Simulation summary

| Compound | Symmetry | System | Theory | Calculated energy gap [eV] |
|---|---|---|---|---|
| silver chromium disulfide | R3m, rhombohedral | - | PBE+U | 0.68 |
| AlBi3O6 | R3, rhombohedral | - | HSE06@PBE | 3.39 |
| Sr2BaO3 | P-3m1, trigonal | -3% [0001] uniaxial strain, lateral dimensions fixed | PBEsol | 2.58 |
| W2Se3Te | P3m1, trigonal | - | GW (G₀W₀@PBE) | 1.21 |
| GeC4Si3 | P3m1 | at 10 GPa | HSE06@PBE | 2.03 |
| GeCN2O | P21, monoclinic | - | PBEsol | 3.72 |
| titanium orthosilicate | Pmn21, orthorhombic | using the SnSiO4 cell parameters | r2SCAN | 2.20 |
| AlGa4P2As3 | R3m, rhombohedral | - | r2SCAN+rVV10 | 1.55 |